- clean Si(001)-2×1, strained by −1.5% in its plane, neutral As atom on Si's site, 2.29 nm² cell: r²SCAN+rVV10 (remark: a carrier lies partly on the slab's underside; its k-points omit Γ, so the gap may be too wide) highest occupied level of the slab (with As in the sixth atomic layer, relative to vacuum) -4.84 eV, lowest unoccupied level of the slab (with As in the sixth atomic layer, relative to vacuum) -4.67 eV, highest occupied level of the slab (with As in the ninth atomic layer, relative to vacuum) -4.84 eV, lowest unoccupied level of the slab (with As in the ninth atomic layer, relative to vacuum) -4.70 eV
- dissociation of adsorbed N2O into adsorbed NO and N on Ir(111) at an EtCp precoverage of 1.9 nm⁻², simulation cell of 1.61 nm² in the surface plane: harmonic transition-state theory on rev-vdW-DF2 (remark: this method missed its lab check on clean surfaces' barriers) log10 of the forward rate constant in s⁻¹ (200 °C) 7.0, log10 of the forward rate constant in s⁻¹ (300 °C) 8.1, log10 of the forward rate constant in s⁻¹ (400 °C) 8.9, log10 of the reaction probability per collision from the gas (300 °C, if the layer doesn't block it) -1.0
- clean (10-10)-oriented slab of wurtzite ZnO, ligand transfer O* + PF5 → O-PF4* + F*, which hands F to a top Zn atom (originally bonded to 3 O), lateral cell area of 1.34 nm²: transition-state theory on RPBE//r²SCAN+rVV10 (remark: not checked against measurements) log10 of the rate constant of crossing the barrier in s⁻¹ (from the adsorbed state, 150 °C) 9.9, log10 of the rate constant of crossing the barrier in s⁻¹ (from the adsorbed state, 250 °C) 10.5, log10 of the rate constant of crossing the barrier in s⁻¹ (from the adsorbed state, 350 °C) 10.9
- a-InGaO (In:Ga = 1:5), Ga atom (bonded to 5 O; 3.67 Å from the defect) at an O vacancy (charge 0; the missing O was bonded to 3 Ga; nearest metals Ga at 1.5 Å, Ga at 2.0 Å, Ga at 2.1 Å, In at 3.5 Å and Ga at 3.7 Å): r²SCAN (remark: such values missed their lab check; a learned potential made the glass) quadrupole coupling C_Q of ⁷¹Ga 15.4 MHz, field-gradient asymmetry η 0.89
- diamond-cubic Ge, In-vacancy complex (InGe–VGe), lowest formation energy configuration for each q: HSE06 (remark: the spin is unsure) transition level above valence band (0/-1) 0.17 eV, pressure coefficient of the transition level's height above the valence band (0/-1) 2 meV/GPa, pressure coefficient of the transition level's depth below the conduction band (0/-1) 49 meV/GPa
- the reaction MoI4* → MoI3* + I* on Si-terminated Mo5Si3(110): rev-vdW-DF2 (remark: this method puts whole depositions too far uphill) reaction energy (each species adsorbed separately) -2.36 eV
- near-interface O interstitial in Al2O3/Si(001), 0.7 Å into the Si from interface 2, the lower (001) face of Si against Al2O3, bonded to 2 Si at charge 0, Fermi level at the VBM of Si, against O2 molecules: HSE06 (remark: one site in one model; not checked against measurements) formation energy (charge 0) -3.83 eV
- Au (space group Fm-3m), Cr on Au's site at the top of the slip by 1/6[11-2] on (111): r²SCAN magnetic moment of Cr (on the site nearest the fault plane) 3.86 μB, magnetic moment of Cr (far from the fault) 3.84 μB
- amorphous mixed oxide of indium, gallium and zinc in the atomic proportions 3:2:1, Ga atom (bonded to 4 O; 3.55 Å from the defect) at interstitial H (charge +1; as a hydroxyl; nearest metals Ga at 2.3 Å, Zn at 2.5 Å, Ga at 2.7 Å, In at 2.7 Å and Ga at 3.0 Å): r²SCAN (remark: such values missed their lab check; a learned potential made the glass) quadrupole coupling C_Q of ⁷¹Ga 20.6 MHz, field-gradient asymmetry η 0.59
- bare Co(0001), surface Co atom (bonded to 9 Co, and to O of the adsorbate; 0.1 Å above the adsorbate-free surface's top heavy atom) beside reacted WOCl4 (split into Cl3OW (on Co) and Cl (on Co)), coverage 1.19 per nm²: RPBE ΔSCF on r²SCAN+rVV10 geometries (remark: its lab check passed, but had no case like this; other products may be lower; about the mean of a spin-split line) core-level Co 2p3/2 binding-energy shift (relative to the substrate's own line) -0.10 eV
- a-GaZnO (Ga:Zn = 5:1), O atom (bonded to 3 Ga; 3.68 Å from the defect) at interstitial H (charge -1; as a hydroxyl; nearest metals Ga at 2.5 Å, Ga at 2.8 Å, Ga at 2.8 Å, Ga at 2.8 Å and Zn at 3.2 Å): r²SCAN (remark: not checked against measurements; a learned potential made the glass; metals trap two of the electrons; without the cell's charged background, about 0.2 eV higher per unit of positive charge; with the core hole its sign may differ) initial-state O 1s binding-energy shift (relative to its element's mean in the defect-free film) -0.68 eV, initial-state O 1s binding-energy shift (relative to the same atom without the defect) -0.43 eV
- GaSb (space group F-43m), (111)[11-2] shear with a fixed superimposed hydrostatic pressure of 8 GPa, other stresses relaxed to their hydrostatic values, stress and strain in excess of the hydrostatic preload: r²SCAN strain normal to the plane (at 21% shear strain) -0.1 %, strain normal to the plane (at 24.5% shear strain) -0.3 %, strain normal to the plane (at 28% shear strain) -0.7 %
- tetragonal GeO2, Cd at the Ge position (CdGe), charge 0, spin 1, about D2h symmetry, nucleus: Ge with 6 O at 1.87 to 1.89 Å, 3.46 Å from the atom with the most spin, mean of 4 alike: DD-PBE0 on HSE06 geometries quadrupole coupling eQVzz/h of ⁷³Ge 14.0 MHz, net spin on the atom (in its Voronoi cell) -0.002 electrons
- amorphous Ga-Zn oxide (Ga:Zn = 1:5), Zn atom (bonded to 4 O; to 3 O without the defect; 3.98 Å from the defect) at an O vacancy (charge 0; the missing O was bonded to 1 Ga and 3 Zn; nearest metals Zn at 1.6 Å, Ga at 1.6 Å, Zn at 2.4 Å, Zn at 2.4 Å and Ga at 3.2 Å): r²SCAN (remark: such values missed their lab check; a learned potential made the glass) quadrupole coupling C_Q of ⁶⁷Zn -39.6 MHz, field-gradient asymmetry η 0.74
- gas-phase ion-pair formation e⁻ + ZrCp(NH2)2 → Zr(NH2)2⁺ + Cp⁻ + e⁻: CCSD(T)//ωB97X-D3(BJ) (remark: not checked against measurements) thermochemical threshold energy at 0 K 8.93 eV
- free-standing (011) slab of polar orthorhombic (Pca21) ZrO2 with 6 cation layers, polar axis ∥ c, H2O adsorbed on both sides (3 per side per 38 Å² cell), the positive side losing 1 H⁺ per cell to the negative side: HSE06 on r²SCAN+rVV10 geometries (remark: not checked against measurements; the bare film is only metastable) energy change from the bare film (per cell, taking up H2O, negative if favorable) -8.125 eV